Computed values

CaAl₄O₇(100) covered by BeO(101̄0) by r²SCAN+rVV10 → ideal work of separation 1.12 J/m², shortest interatomic distance across the interface 1.60 Å, interface dipole potential step ΔV 1.61 eV
MgO(100) covered by HfN(100) by r²SCAN+rVV10 (remark: this method failed a lab check: work of separation) → ideal work of separation 0.73 J/m²